Calculated properties

With DD-PBE0 on HSE06 geometries, we obtain for a selenium–antimony defect pair (Se(Si)–Sb(Si)) in silicon-I (charge 0, spin 1/2, about C3v symmetry, nucleus: Si with 3 Si at 2.33 to 2.34 Å and 1 Se at 2.42 Å, with the most spin, mean of 3 alike) (remark: probably depends on the cell's size; the isotropic part lacks core polarization) an isotropic ²⁹Si hyperfine coupling a of -17.2 MHz and an axial ²⁹Si hyperfine coupling b (A∥ = a + 2b) of -10.4 MHz.

Calculations on gaseous MoF(NH2) (name: amidofluoromolybdenum) with binary-encounter-Bethe (BEB) theory on G0W0 levels//ωB97X-D3(BJ) (remark: not checked against measurements) yield a total electron-impact ionization cross section at 10 eV of 0.399 Å², a total electron-impact ionization cross section at 12 eV of 1.12 Å², a total electron-impact ionization cross section at 15 eV of 2.32 Å², a total electron-impact ionization cross section at 20 eV of 4.42 Å², a total electron-impact ionization cross section at 30 eV of 7.12 Å² and a total electron-impact ionization cross section at 50 eV of 9.32 Å².

With HSE06, we obtain for vanadium (V, which isn't a vacancy) on Hf's site in HfSiO4 [I41/amd] (charge 0, spin 1/2, about D2d symmetry, nucleus: O with 1 Si at 1.63 Å and 2 Hf at 2.12 to 2.26 Å, 4.33 Å from the atom with the most spin, mean of 8 alike) (remark: the sign means little, as η is near 1) a quadrupole coupling eQVzz/h of ¹⁷O of -2.90 MHz and a field-gradient asymmetry η of 0.91.

With LAK on r2SCAN geometries, we obtain for an O atom (bonded to 3 In and 1 Zn at 2.05 to 2.18 Å) in amorphous In-Zn oxide (In:Zn = 1:2) (defect-free, quenched sample 5) (remark: such values missed their lab check; a learned potential made the glass) a quadrupole coupling C_Q of ¹⁷O of 2.53 MHz.

With r2SCAN, we obtain for S at the Σ11 (113)[1-10] symmetric tilt grain boundary in fcc Ag (one solute atom per 0.70 nm²) (remark: only its sign was checked against measurements) a Rice-Wang change in the work of separation per solute atom (negative if embrittling) (solute left where the cleavage finds it) of -1.00 eV and a change in the work of separation per area (solute left where the cleavage finds it) of -0.23 J/m².

With DD-PBE0 on HSE06 geometries, we obtain for cobalt substituting for aluminum in wurtzite aluminum nitride (charge state +1, total spin 5/2, approximate point group C3v) a net spin on all the Al atoms of 0.14 electrons, a net spin on all the Co atoms of 3.16 electrons and a net spin on all the N atoms of 1.70 electrons.

With RPBE//r2SCAN+rVV10, we obtain for a rearranged form of fluorinated α-Al2O3(1-102), with terminal F and bridging F, after adsorbing 4.9 HF per nm² (surface area of 1.22 nm² per cell) (remark: a rebuilt layer, which a real surface needn't reach) a shift of the vacuum level from the unmodified surface (against the potential deep in the slab) of 0.15 eV.

With TASK, we obtain for Ge_Si point defect close to the interface of amorphous SiO2 on amorphous InGaZnO4 (z = 2.4 Å into a-SiO2 (z = 0 at interface 2), bonding neighbors: 4 O) (remark: one site in one model; shallow levels aren't counted) a stable charge across the gap of amorphous InGaZnO4 of 0.00 e.

Calculations on a titanium–magnesium defect pair (Ti(In)–Mg(In)) in bixbyite indium(III) oxide [Ia-3, No. 206] (charge +1, spin 1/2, on the In site with 6 O at a mean 2.18 Å and the In site with 6 O at a mean 2.19 Å, about C1 symmetry, nucleus: In with 6 O at 2.15 to 2.32 Å, 3.65 Å from the atom with the most spin) with PBEsol on HSE06 geometries (remark: a lower, rearranged state exists) yield a quadrupole coupling eQVzz/h of ¹¹⁵In of 172 MHz and a net spin on the atom (in its Voronoi cell) of -0.002 electrons.

Calculations on random substitution of tungsten by germanium in cubic tungsten [Im-3m, No. 229] (c = 12.0/100 per lattice site) with PBEsol yield a density of 18.4 g/cm³ and a volume change from the perfect crystal with as many sites (uncertain by 0.5 points or more) of -0.7 %.

With HSE06-D3(BJ)//r2SCAN+rVV10 with a ωB97M-V cluster correction, we obtain for the etch step (*O)3Si(OSi(CH3)3) + HF(g) + H2O(g) → (*O)2SiF(OSi(CH3)3) + *OH + H2O(g) (HF breaking the Si-O back bond, with H2O as the proton's relay) on amorphous SiO2 bearing 2.1 trimethylsiloxy groups and 2.1 OH groups per nm² (reaction site: Si, initial bonds to O: 1.59, 1.61, 1.65 and 1.65 Å, bond broken: 1.61 Å, cell area: 1.45 nm²) (remark: not checked against measurements; a better way to the gas may need less; one patch of a glass that a learned potential made; one site of one small amorphous model) a desorption energy of the gaseous product of 0.43 eV.

Calculations on the aqueous conversion of [La(NH2OH)(OH)(H2O)6]²⁺ (square antiprismatic, singlet, ligand bound by 1 amine N, protonated at O on N) to [La(NH2O)(H2O)7]²⁺ (capped square antiprismatic, singlet, ligand bound by 1 O on N and 1 amine N) (balanced by liquid water; ligand, in any protonation state: hydroxylamine) with r2SCAN-D4/SMD//B3LYP-D4 with no outer waters (remark: not checked against measurements) yield a standard Gibbs energy change at 25 °C of -6.0 kJ/mol.

Calculations on a cadmium–calcium defect pair (Cd(Ga)–Ca(Ga)) in hexagonal gallium(III) nitride (ground-state configuration in each charge state) with DD-r2SCAN (remark: the spin is unsure; not checked against measurements) yield a transition level above valence band (+1/0) of 0.33 eV, a pressure coefficient of the transition level's height above the valence band (+1/0) of -2 meV/GPa and a pressure coefficient of the transition level's depth below the conduction band (+1/0) of 40 meV/GPa.

Calculations on silver substituting for hafnium in monoclinic hafnia [P2_1/c, No. 14] (charge +2, spin 1/2, about C1 symmetry, nucleus: O with 3 Hf at 2.15 to 2.21 Å, with the most spin) with r2SCAN on HSE06 geometries (remark: in a test radical the isotropic part was over 25% off the all-electron value) yield an isotropic ¹⁷O hyperfine coupling a of -86.1 MHz and an axial ¹⁷O hyperfine coupling b (A∥ = a + 2b) of -106 MHz.

Calculations on the rupture of the Si–N linkage upon OH⁻ attack on SiF3–NHSiF3 (a molecular model of silicon nitride) in aqueous media (associative attack at 1 molar etchant, with 3 more water molecules included explicitly) with PBE0-D3(BJ)/SMD//B3LYP-D4 (remark: this method missed its lab check) yield a Gibbs energy of the reactant complex relative to the separated reactants (25 °C) of -34.5 kJ/mol, a Gibbs energy of the first transition state relative to the separated reactants (Si-O forms and 2 H transfers, 25 °C) of 0.6 kJ/mol, a Gibbs energy of the first intermediate relative to the separated reactants (adduct, 25 °C) of -94.0 kJ/mol, a Gibbs energy of the second intermediate relative to the separated reactants (adduct, 25 °C) of -51.8 kJ/mol, a Gibbs energy of the third transition state relative to the separated reactants (Si-N breaks and 2 H transfers, 25 °C) of -13.5 kJ/mol and a Gibbs energy of the product complex relative to the separated reactants (25 °C) of -102.1 kJ/mol.

With HSE06, we obtain for a C atom (bonded to 1 H at 1.09 Å and 3 Si at 1.99 to 2.01 Å; 3.7 Å from the defect's centre; 0.5 Å into the amorphous SiO2 from the interface at the Si face (0001) of 4H-SiC) at an O vacancy (charge 0; 2.7 Å into the amorphous SiO2 from the interface at the Si face (0001) of 4H-SiC) in a stack of SiO2/4H-SiC (polar faces) (remark: one small model of the interface) an intrinsic-atomic-orbital (IAO) charge of C (ground state) of -0.79 e.

Calculations on a C atom (in CH3O3S; bonded to 3 H and S) of the adsorbed product of the step OH* + MeSO3H → O3SMe* + H2O on hydroxylated rutile SnO2(110) with 4.7 terminal and 4.7 bridging OH per nm² (surface coverage 0.78 nm⁻²) with r2SCAN ΔSCF on r2SCAN+rVV10 geometries (remark: its lab check passed, but had no case like this; the product may have lower forms) yield a core-level C 1s binding energy (from the vacuum level of the adsorbate-free surface, calibrated to one measured line) of 290.68 eV.

With DLPNO-CCSD(T)/CBS//B3LYP-D4 plus ωB97M-V/SMD solvation, we obtain for F⁻ attack on a SiF3-N(CH3)2 cluster representing SiCN with Si–N bond rupture in aqueous medium (associative attack at 1 molar etchant, with 3 more water molecules included explicitly) (remark: this method missed its lab check) a Gibbs energy of the reactant complex relative to the separated reactants (25 °C) of 42.0 kJ/mol, a Gibbs energy of the first intermediate relative to the separated reactants (adduct, 25 °C) of -9.5 kJ/mol, a Gibbs energy of the second intermediate relative to the separated reactants (adduct, 25 °C) of 22.4 kJ/mol, a Gibbs energy of the third intermediate relative to the separated reactants (adduct, 25 °C) of -74.9 kJ/mol, a Gibbs energy of the fourth transition state relative to the separated reactants (Si-N breaks, 25 °C) of -38.9 kJ/mol and a Gibbs energy of the product complex relative to the separated reactants (25 °C) of -73.4 kJ/mol.

With LAK on r2SCAN geometries, we obtain for an O atom (bonded to 1 In and 2 Ga; 2.86 Å from the defect) at interstitial H (charge -1; as a hydroxyl; nearest metals Ga at 2.4 Å, Ga at 2.7 Å, Ga at 2.7 Å, Zn at 2.7 Å and Zn at 2.7 Å) in amorphous 1:3:2 indium-gallium-zinc oxide (remark: such values missed their lab check; a learned potential made the glass; metals trap two of the electrons, and in HSE06 such forms are almost never as stable as charge +1; includes a lasting rearrangement of the glass) a quadrupole coupling C_Q of ¹⁷O of 5.73 MHz.

Calculations on a free-standing (111) film of 6 cation layers cut from monoclinic (P21/c) HfO2 (bare, doped with 2 Al for Hf and 1 O vacancy per 49 Å² cell, dopants in the second cation layer) with PBEsol on r2SCAN+rVV10 geometries (remark: not checked against measurements) yield a solution energy (taking up corundum and giving off monoclinic HfO2) of 1.063 eV per Al and a change on doping in the vacuum-level step (face near the dopants minus far face) of -0.17 eV.

Calculations on a substitutional fluorine impurity (F_O) in an amorphous oxide of Ga and Zn in the atomic ratio 1:2 (site-averaged value) with r2SCAN (remark: a learned potential made the glass; not checked against measurements; some of its traps are shallow in r2SCAN, and may ionise in a larger cell) yield a transition level below conduction band (+1/-1) of -0.59 eV.

With ωB97M-V/SMD//B3LYP-D4, we obtain for the aqueous cleavage of the Si-N bond of Si(NHSiH3)(NH2)2-NH2 (a cluster model of silicon nitride) by HF with HCl (3 further explicit waters, etchant at 1 mol/L, its parts already together, associative path) (remark: this method missed its lab check; ωB97M-V's Si-N barriers are far below those from measured etch rates) a gas-phase electronic part of the Gibbs energy barrier at 25 °C of 39.2 kJ/mol, a continuum solvation part of the Gibbs energy barrier at 25 °C of 4.8 kJ/mol, a zero-point part of the Gibbs energy barrier at 25 °C of -9.8 kJ/mol, a thermal enthalpy part of the Gibbs energy barrier at 25 °C of 2.5 kJ/mol and an entropic (-TΔS) part of the Gibbs energy barrier at 25 °C of -6.4 kJ/mol.

With HSE06 on r2SCAN geometries, we obtain for an In atom (bonded to 6 O; 3.78 Å from the defect) at an O vacancy with one H 2.3 Å away (charge -1; as H on metal; the missing O was bonded to 2 In and 2 Ga; the metals nearest to the vacant site are In at 1.8 Å, Ga at 2.2 Å, In at 2.4 Å, Ga at 2.4 Å and In at 2.8 Å) in amorphous 3:2:1 indium-gallium-zinc oxide (remark: such values missed their lab check, which had only other elements; a learned potential made the glass; metals trap two of the electrons, and in HSE06 such forms are almost never as stable as charge +1) a quadrupole coupling C_Q of ¹¹⁵In of 276 MHz.

With DD-PBE0, we obtain for substitutional Cl at the O site in a-InGaZnO with In:Ga:Zn = 2:1:2 (fourfold-coordinated O site, originally 1.94 Å from Ga, 1.98 and 1.99 Å from two Zn, 2.22 Å from In) (remark: a learned potential made the glass; not checked against measurements; one site in one model) a Fermi level, counted upwards from the conduction band minimum, at which the ion takes two electrons and parts into a neutral O vacancy and a distant ion (charge +1) of 0.53 eV.